* B at the Σ9 (221)[1-10] symmetric tilt grain boundary in bcc Mo, 1.12 solute atoms per nm²: RPBE (remark: the same calculation in r2SCAN missed its lab check) segregation energy from its most stable site in bulk Mo (negative if bound) (most stable site) -2.60 eV